| Formula | Space group | Functional | Remark | ΔE (vs. P4/nmm phase) [meV/atom] |
|---|---|---|---|---|
| PdV$_2$ | Fd$\bar{3}$m, #227 | DFT-HSE06 | doubtful: it includes the strain energy of another functional's geometry | 112.1 |